formula  system  theory  peak restoring force on the WCl group [eV/Å]  upward displacement of the WCl at maximum restoring force [angstrom]  angle between the WCl velocity and the surface normal at the moment of escape [°]  lateral KE of the ejected WCl as it comes clear [eV]  rovibrational kinetic energy of WCl as it clears the surface [eV]  E_kin of the slab at the instant the ejected WCl clears the surface [eV]
initially bare W(110), then modified (added Cl: 7.1 per nm²)  recoil ejection of WCl from the surface, kick along the outward normal to the group WCl as a whole with ligands that it shared with its neighbours, which has 10 W-W, 1 W-Cl and 2 Cl-W bonds to the surface and whose W lies 1.93 Å below the highest atom, 0.85 nm² cell at 0 K, one trajectory after a recoil of 12.68 eV  r²SCAN molecular dynamics  5.44  0.960  40  0.17  0.72  1.50